DFT-r2SCAN predicts that Nb2VB6 in P6/mmm has a bare intraband plasma frequency ħω_p of 5.30 eV, a lowest plasmon energy of 22.82 eV, a −ε1/ε2 at 633 nm of 0.57, a solar absorptance at zero transmittance of 32 %, a luminous transmittance of a 10 nm thick film of 29 % and an average imaginary part of the interband relative permittivity (800–2500 nm) of 51.

DFT-r2SCAN predicts that Mg4ZnTa3N8 in R-3m has a D(EF) of 0.16 per eV per atom.

DFT-r2SCAN predicts that FeNiRhGa in F-43m has a colour parameter L* of 77, a CIELAB red-green coordinate a* of 1, a CIE b* of -5 and a C*ab of 5.

r2SCAN shifted to the HSE06 gap predicts that orthorhombic barium magnesium tantalum oxide Ba4MgTa10O30 in Imm2, no. 44 has an index of refraction for a-polarized light (589 nm) of 2.19, a refractive index along the b axis at 589 nm of 2.13 and a n (E ∥ c, λ = 589 nm) of 2.15.